Simulation summary

NiCo4WSi9 [R3m], point defect V_Si[0] (site 5 of 9), supercell of 45 atoms | PBEsol | density of states within about 0.4 eV of the Fermi level 0.322 states/eV per atom
CsCl-type InPd | HSE12 | density of states within about 0.4 eV of the Fermi level 0.247 states/eV per atom
GaSO3H [P-1] | vdW-DF-cx | formation energy -1.16 eV/atom
Pt5MnP [P4/mmm], point defect Au_Pt (11-fold site), substitution level 1/20 | r2SCAN (remark: doubtful) | net spin moment of the cell 19.11 μB